First-principles data

## Ti2HfSnS8 [C222]
DFT (PBEsol) results
remark: doubtful: it includes the strain energy of another functional's geometry
formation energy from the elements: -0.99 eV/atom

## LaYTaNbO8 [P2]
SevenNet-l3i5 (machine-learned potential) results
formation energy from the elements: -3.16 eV/atom

## AuCuSn2(10-10) slab [P-3m1], 14.7 Å thick film
optB88-vdW results
calculated electronic band gap: 0.00 eV

## ordered AlP0.4As0.6 [Cm]
DFT (PBEsol) results
cell length a: 13.12 angstrom
b lattice parameter: 3.959 angstrom
cell parameter along the c axis: 9.688 angstrom

## Nb2CN [Pmmn]
DFT (PBEsol) results
V/N: 10.8 Å3/atom

## ScCuS2(11-20) slab [P3m1], 7.4 Å thick film
DFT (PBEsol) results
γ_surf: 0.70 J/m2

## PdTe2 [P-3m1], (10-10) surface, 7.1 Å film
RPBE results
E_vac − EF: 4.67 eV

## NbAs2(1 0 0) slab [C2/m], 8.2 Å thick film
DFT (PBE) results
mean nearest-neighbour (NN) spacing: 2.639 angstrom
film thickness measured between the outermost atomic centers: 6.477 angstrom
smallest interatomic separation: 2.583 angstrom

## CsCl-type NiAl(1 1 0) slab, 10.0 Å thick film
DFT-LDA results
γ_surf: 1.88 J/m2

## OsRuAl4(1 0 0) slab [C2/m], 4.2 Å thick film
DFT (PBE) results
γ_surf: 1.84 J/m2

## hcp Tb [P63/mmc]
DFT (PBEsol) results
total magnetic moment per atom: 5.95 Bohr magnetons per atom
measured: saturation moment per atom 9.34 μB (magnetization)

## L12 LiAl3
PET-MAD-S 1.6 (machine-learned potential) results
formation energy from the elements: -0.08 eV/atom